Calculated properties

Formula & Case & Method & Minimum bond length from adsorbed-species nitrogen to surface rhodium [angstrom] & Intramolecular C–N bond length of the adsorbed species [angstrom] & Adsorbate N–N bond length [angstrom] \\
\hline
(CH3)2NNH2 adsorbed on Rh(111) precovered with 9.9 F per nm² & 1.01 nm² cell & rev-vdW-DF2 & 2.30 & 1.45 & 1.33 \\